[DFT-r2SCAN] trigonal Nb4Mn6BeZn (P-3m1): density = 7.52 g/cm³, energy above competing phases = 27 meV/atom, cohesive energy = 4.27 eV/atom, states at Fermi level = 0.74 per eV per atom
[r2SCAN+rVV10] tetragonal BiP2O6F (P4_2/mcm): net moment = 0.0 μB/atom
[r2SCAN+rVV10] trigonal Ge3C3Sb2 (P-3m1): net moment = 0.0 μB/atom
[DFT-r2SCAN] orthorhombic Ti3Nb2Mn5 (Cmcm): net moment = 0.3 μB/atom
[r2SCAN+rVV10] Rh2GeS5 (P-6m2): density = 5.21 g/cm³, energy above competing phases = 259 meV/atom, cohesive energy = 4.18 eV/atom, states at Fermi level = 0.24 per eV per atom
[r2SCAN+rVV10] CsTl3Cd6Te8 (P-3m1), (02-21) surface: surface energy = 0.3 J/m2
[DFT-r2SCAN] hexagonal Fe3GaGe2 (P6/mmm): net moment = 0.0 μB/atom
[DFT-r2SCAN] orthorhombic Cr3GaC(011) (Cmcm): work function = 4.4 eV
[r2SCAN+rVV10] HgBeTe2 (P42/m): calculated band gap = 1.7 eV
[DFT-r2SCAN] orthorhombic yttrium scandate (Ibca): shear modulus = 74 GPa, Young's modulus = 192 GPa
[DFT-r2SCAN] monoclinic BaGa2TiO6 (C2/c): density = 5.25 g/cm³, energy above competing phases = 49 meV/atom, cohesive energy = 5.64 eV/atom
[DFT-r2SCAN] trigonal NiTiB6N6F6 (P312) (remark: the magnetic order is undecided): largest atomic moment = 1.72 μB, magnetisation = 0.11 T, lead of parallel spins over the best other order = 0.0 meV per magnetic atom
[DFT-r2SCAN] Pd2Al3O7 (P3): shear modulus = 87 GPa, Young's modulus = 229 GPa
[DFT-r2SCAN] ScMn3Si (Cmcm): density = 5.22 g/cm³, energy above competing phases = 196 meV/atom, cohesive energy = 3.89 eV/atom, states at Fermi level = 0.32 per eV per atom
[DFT-HSE06] monoclinic tetraarsenic pentasulfide (P2_1/m): calculated band gap = 2.5 eV
[DFT-r2SCAN] cubic FeTa3N6 (Ia-3): largest atomic moment = 3.75 μB, magnetisation = 0.00 T, lead of parallel spins over the best other order = -53 meV per magnetic atom
[DFT-r2SCAN] monoclinic Ti2SiN4 (P2_1/m): density = 4.06 g/cm³, energy above competing phases = 114 meV/atom, cohesive energy = 6.19 eV/atom
[DFT-r2SCAN] orthorhombic CuZnGaS3(105) (I2_12_12_1): surface energy = 0.6 J/m2
[r2SCAN+rVV10] orthorhombic Cr2InAs3 (Pmm2): density = 6.12 g/cm³, energy above competing phases = 106 meV/atom, cohesive energy = 3.51 eV/atom, states at Fermi level = 0.25 per eV per atom
[DFT-r2SCAN] monoclinic Y6O8(O2) (P2_1/m): net moment = 0.0 μB/atom
[DFT-r2SCAN] tetragonal Ti2MnFeRuCu (P4/nmm): volume = 14 Å³/atom
[r2SCAN+rVV10] BiInTe3 (P21/m): energy of formation = -0.2 eV/atom
[DFT-r2SCAN] orthorhombic Nb2V5Cu3 (Amm2): energy of formation = 0.0 eV/atom
[r2SCAN+U+rVV10] triclinic BiTiO3 (P-1): energy of formation = -2.4 eV/atom
[r2SCAN+U] LuCuO3 (P6122): energy of formation = -2.2 eV/atom
[DFT-r2SCAN] Lu2ZnS4 (Fd-3m): density = 5.76 g/cm³, energy above competing phases = 24 meV/atom, cohesive energy = 5.05 eV/atom
[PBEsol+DMFT at 600 K with a fixed double counting, paramagnetic] La2Pd3Cu2 (Cmcm): paramagnet's gap by DMFT = 0.0 eV, mass enhancement by DMFT = 1.01, electronic heat capacity coefficient γ by DMFT, per formula unit = 6.3 mJ/(mol K²), largest instantaneous local moment along one axis by DMFT = 0.68 μB, paramagnet's largest lasting local moment along one axis by DMFT = 0.02 μB
[DFT-r2SCAN] tetragonal ZIS (I-4): bulk modulus = 39 GPa
[DFT-r2SCAN] tetragonal Sr2Al2SiO7 (P-42_1m): net moment = 0.0 μB/atom
[r2SCAN+DMFT at 600 K with a fixed double counting, paramagnetic] cubic Fe11Co2Pt3 (Pm-3m), double counting: fixed, bands: r2scan, kelvin: 600: paramagnet's gap by DMFT = 0.0 eV, paramagnet's largest lasting local moment along one axis by DMFT = 2.43 μB, largest instantaneous local moment along one axis by DMFT = 2.69 μB
[r2SCAN+rVV10] orthorhombic MoGeBi (Cccm): net moment = 0.0 μB/atom
[DFT-r2SCAN] MgZn2GaN3 (R3m): volume = 12 Å³/atom